1. Cd4S3Se (space group P-43m): LDA+SOC reciprocal of the direction-averaged inverse hole effective mass 0.170 mₑ
2. Y2ScInN4 (space group Pmmm): GGA-PBE reciprocal of the direction-averaged inverse hole effective mass 0.337 mₑ, shear modulus (VRH average) 110.8 GPa, Hill-averaged Young's modulus 270.8 GPa, Poisson's ratio νH in the Hill approximation 0.222, aggregate compressional wave velocity VP 7.189 km s⁻¹
3. Na6AsPO8 (space group P23), P = 5 GPa: GGA-PBEsol (remark: doubtful) reciprocal of the direction-averaged inverse hole effective mass 4.085 mₑ
4. Ge2S3Se, 2D slab: GGA-PBE (remark: doubtful: the gap is so narrow that the bands may be inverted) reciprocal of the direction-averaged inverse hole effective mass 0.352 mₑ
5. Li5PS4Cl2 (space group Amm2), (001) plane strained biaxially by +0.5%: r²SCAN reciprocal of the direction-averaged inverse hole effective mass 1.537 mₑ, E(ε) − E(0) 0.129 meV atom⁻¹, half-trace of the in-plane stress tensor (compression negative) 0.364 GPa
6. Pb4SSe2Te (space group Pm): r2SCAN+rVV10 reciprocal of the direction-averaged inverse hole effective mass 0.197 mₑ
7. MgZn2Te3 (space group P3m1): TASK reciprocal of the direction-averaged inverse hole effective mass 0.333 mₑ
8. Ga2AlBP4 (space group Cm): r²SCAN reciprocal of the direction-averaged inverse hole effective mass 0.266 mₑ
9. Sc3InN4 (space group P-43m), (111) plane strained biaxially by +1%: GGA-PBE (remark: doubtful) reciprocal of the direction-averaged inverse hole effective mass 3.823 mₑ
10. MnI2, 2D slab, uniaxial strain of +2% parallel to the shortest primitive vector: MS2 (remark: doubtful) reciprocal of the direction-averaged inverse hole effective mass 0.640 mₑ
11. ZrSSe, 2D slab, in-plane εxx = εyy = -0.8%: WC reciprocal of the direction-averaged inverse hole effective mass 0.188 mₑ, E(ε) − E(0) 1.749 meV atom⁻¹, average in-plane stress σ2D (+ tensile, − compressive) -0.735 N/m
12. KCaCO3F (space group P-6m2), +2% biaxial strain in the (0001) plane, other dimensions held: revTPSS (remark: doubtful) reciprocal of the direction-averaged inverse hole effective mass 1.614 mₑ